{"formula": "Nb₄Ir₃Pt", "sg": "#10", "case": "under an applied pressure of 5 GPa", "xc": "PET-MAD-S 1.6 (machine-learned potential)", "volume [Å³/atom]": 15.7}
{"formula": "C₁₄H₄Se₁₂", "sg": "#4", "xc": "rev-vdW-DF2", "remark": "doubtful: it includes the strain energy of another functional's geometry", "formation energy [eV/atom]": 0.52}
{"formula": "Ce₂MoO₆", "sg": "#121", "xc": "PET-OMat-S (machine-learned potential)", "elastic constant C44 [GPa]": 6.02, "Poisson's ratio (Hill average)": 0.409}
{"formula": "CdB₂O₄ (cadmium metaborate)", "sg": "#87", "xc": "mTASK", "mean electron effective mass [m_e]": 0.67}
{"formula": "Cd2PbSiAs4", "sg": "I-42m", "xc": "PET-MAD-S 1.6 (machine-learned potential)", "formation energy [eV/atom]": -0.11}
{"formula": "Sc₂Co₃Si", "sg": "#194", "xc": "r2SCAN", "bulk modulus [GPa]": 168}
{"formula": "Sc₄ZrAg", "sg": "#123", "case": "+2.4% biaxial strain in (001), no Poisson relaxation", "xc": "HSE06", "density of states within about 0.2 eV of the Fermi level [states/eV per atom]": 0.820, "energy relative to the unstrained cell [meV/atom]": 12.60, "mean in-plane stress, positive in tension [GPa]": 3.384}
{"formula": "GePS", "sg": "#12", "xc": "r2SCAN+rVV10", "density of states within about 0.2 eV of the Fermi level [states/eV per atom]": 0.287}